Calculated properties

Q: What does r2SCAN+rVV10 give for the ligand transfer F* + GaCl3 → Cl* + GaFCl2, which hands Cl to a top Mg atom (originally bonded to 5 F) on MgF2(110) (1.58 nm² cell) (remark: this method missed its lab check on barriers; no saddle was found; the ligand ends on another atom)?
A: The activation barrier (from the adsorbed state) is 2.54 eV.